Calculated properties

cubic intermetallic MoNi$_2$Al (Fm$\bar{3}$m, no. 225) was studied in WC, where its volume equals 12.6 Å³ per atom.